- triclinic HfTaW2O8 in P-1, no. 2: DFT (PBEsol) (remark: doubtful: the cell and its end members may not have kept one structure) alloy formation enthalpy from the C2/m parent compounds HfW3O8 and HfTa3O8 2.869 meV/atom